Calculated properties

With hybrid DFT (HSE06), we obtain for Al2WTi3 [P4/mmm] an E_form of -0.33 eV per atom.
With DFT (PBEsol), we obtain for CuCdPt2 [P4mm] a ρ0λ averaged over transport directions of 8.609 10⁻¹⁶ Ω m², a resistivity–mean free path product in the basal plane of 7.492 10⁻¹⁶ Ω m², an out-of-plane (c-axis) ρλ product of 12.27 10⁻¹⁶ Ω m², a Hill-averaged Poisson ratio of 0.352, a polycrystalline longitudinal elastic wave velocity vl of 4.095 km s⁻¹ and a speed of sound (shear waves, polycrystal) of 1.959 km s⁻¹.